compound & system & method & remark & result \\
\hline
In-Ga-Zn oxide (amorphous, 4:1:1 metal atomic ratio) & O atom (bonded to 3 In; 3.85 Å from the defect) at interstitial H (charge +1; as a hydroxyl; nearest metals Zn at 2.4 Å, Zn at 2.5 Å, In at 2.6 Å, Ga at 2.6 Å and Ga at 2.8 Å) & r²SCAN & such values missed their lab check; a learned potential made the glass & nuclear quadrupole coupling constant C_Q of ¹⁷O 5.00 MHz; electric-field-gradient (EFG) asymmetry η 0.25 \\
amorphous indium-gallium oxide (1:5 In:Ga) & O atom (bonded to 1 In and 2 Ga at 1.83 to 2.07 Å), non-defective cell, melt-quench realization 6 & HSE06 on r2SCAN geometries & such values missed their lab check; a learned potential made the glass & nuclear quadrupole coupling constant C_Q of ¹⁷O 4.76 MHz \\
amorphous In-Ga oxide (In:Ga = 1:2) & O atom (neighbours Ga at 1.83 Å (which has 4 O), Ga at 1.84 Å (4 O), In at 2.18 Å (2 O); 3.45 Å from the defect) at an O vacancy holding one H (charge -1; as H on metal; the missing O was bonded to 2 In and 1 Ga; nearest metals Ga at 1.6 Å, In at 2.4 Å, In at 2.5 Å, Ga at 3.2 Å and Ga at 3.4 Å) & LAK on r2SCAN geometries & such values missed their lab check; a learned potential made the glass; metals trap two of the electrons, and in HSE06 such forms are almost never as stable as charge +1; includes a lasting rearrangement of the glass & nuclear quadrupole coupling constant C_Q of ¹⁷O 5.16 MHz; electric-field-gradient (EFG) asymmetry η 0.51 \\
amorphous indium-gallium oxide (1:1 In:Ga) & O atom (bonded to 3 In and 1 Ga; 2.42 Å from the defect) at interstitial H (charge -1; as H on metal; nearest metals Ga at 1.6 Å, In at 2.0 Å, Ga at 2.7 Å, In at 2.7 Å and Ga at 3.3 Å) & HSE06 on r2SCAN geometries & such values missed their lab check; a learned potential made the glass; usually not the lowest form at this charge & nuclear quadrupole coupling constant C_Q of ¹⁷O 1.60 MHz \\
amorphous In-Ga-Zn oxide (In:Ga:Zn = 1:4:1) & O atom (bonded to 1 In and 2 Ga at 1.82 to 2.17 Å), defect-free, quenched sample 5 & HSE06 on r2SCAN geometries & such values missed their lab check; a learned potential made the glass & nuclear quadrupole coupling constant C_Q of ¹⁷O 5.61 MHz \\
a-InGaZnO4 at a low density of 5.24 g/cm³ & O atom (bonded to 2 Ga and 1 Zn; 2.81 Å from the defect) at an O vacancy with one H 4.2 Å away (charge -1; as H on metal; the missing O was bonded to 2 In and 1 Zn; the metals nearest to the vacant site are In at 1.6 Å, In at 1.8 Å, Zn at 2.2 Å, Zn at 2.6 Å and In at 3.4 Å) & r²SCAN & such values missed their lab check; a learned potential made the glass; metals trap two of the electrons, and in HSE06 such forms are almost never as stable as charge +1; the sign means little, as η is near 1 & nuclear quadrupole coupling constant C_Q of ¹⁷O 4.35 MHz; electric-field-gradient (EFG) asymmetry η 0.91 \\
amorphous Ga-Zn oxide (Ga:Zn = 2:1) & O atom (bonded to 3 Ga; 2.45 Å from the defect) at an O vacancy holding one H (charge -1; as H on metal; the missing O was bonded to 3 Ga; nearest metals Ga at 1.5 Å, Ga at 1.7 Å, Ga at 2.1 Å, Zn at 3.6 Å and Ga at 3.6 Å) & LAK on r2SCAN geometries & such values missed their lab check; a learned potential made the glass; metals trap two of the electrons & nuclear quadrupole coupling constant C_Q of ¹⁷O 4.87 MHz \\
In-Ga-Zn oxide (amorphous, 1:3:2 metal atomic ratio) & O atom (neighbours Ga at 1.84 Å (which has 4 O), Ga at 1.90 Å (5 O), In at 2.11 Å (5 O); 2.9 Å from the defect) at an O vacancy (charge +2; the missing O was bonded to 2 Ga and 1 Zn; nearest metals Ga at 1.9 Å, Zn at 2.6 Å, Ga at 2.6 Å, Ga at 3.3 Å and Zn at 3.4 Å) & r²SCAN & such values missed their lab check; a learned potential made the glass & nuclear quadrupole coupling constant C_Q of ¹⁷O 7.03 MHz; electric-field-gradient (EFG) asymmetry η 0.14 \\
amorphous indium-zinc oxide (5:1 In:Zn) & O atom (bonded to 3 In and 1 Zn; 2.87 Å from the defect) at an O vacancy holding one H (charge -1; as H on metal; the missing O was bonded to 3 In; nearest metals In at 1.8 Å, In at 2.1 Å, In at 2.4 Å, In at 3.4 Å and In at 3.6 Å) & LAK on r2SCAN geometries & such values missed their lab check; a learned potential made the glass; it may ionize in a larger cell; metals trap two of the electrons, and in HSE06 such forms are almost never as stable as charge +1; the sign means little, as η is near 1 & nuclear quadrupole coupling constant C_Q of ¹⁷O -3.23 MHz \\
In-Ga-Zn oxide (amorphous, 5:1:6 metal atomic ratio) & O atom (bonded to 2 In and 2 Zn; 2.70 Å from the defect) at an O vacancy with one H 2.7 Å away (charge -1; as H on metal; the missing O was bonded to 1 In, 1 Ga and 1 Zn; the metals nearest to the vacant site are Ga at 1.6 Å, Zn at 1.7 Å, In at 2.3 Å, Zn at 3.2 Å and Zn at 3.7 Å) & r²SCAN & such values missed their lab check; a learned potential made the glass; it may ionize in a larger cell; metals trap two of the electrons, and in HSE06 such forms are almost never as stable as charge +1; the sign means little, as η is near 1 & nuclear quadrupole coupling constant C_Q of ¹⁷O 3.11 MHz; electric-field-gradient (EFG) asymmetry η 0.93 \\
amorphous gallium-zinc oxide (1:2 Ga:Zn) & O atom (bonded to 1 Ga and 3 Zn; 3.93 Å from the defect) at an O vacancy with one H 2.8 Å away (charge -1; as H on metal; the missing O was bonded to 3 Ga; the metals nearest to the vacant site are Ga at 1.5 Å, Ga at 1.6 Å, Ga at 2.5 Å, Zn at 3.3 Å and Zn at 3.7 Å) & HSE06 on r2SCAN geometries & such values missed their lab check; a learned potential made the glass; metals trap two of the electrons, and in HSE06 such forms are almost never as stable as charge +1 & nuclear quadrupole coupling constant C_Q of ¹⁷O -2.49 MHz \\
In-Ga-Zn oxide (amorphous, 2:1:2 metal atomic ratio) & O atom (bonded to 1 In, 1 Ga and 1 Zn; to 2 Ga and 1 Zn without the defect; 2.23 Å from the defect) at interstitial H (charge -1; as H on metal; nearest metals Ga at 1.6 Å, Ga at 1.9 Å, Zn at 3.1 Å, In at 3.1 Å and Ga at 3.4 Å) & LAK on r2SCAN geometries & such values missed their lab check; a learned potential made the glass; usually not the lowest form at this charge; includes a lasting rearrangement of the glass & nuclear quadrupole coupling constant C_Q of ¹⁷O 5.02 MHz \\